DFT results

With r2SCAN, we obtain for Au6AlSi in P-1 an average volume per atom of 17.8 Å³ per atom.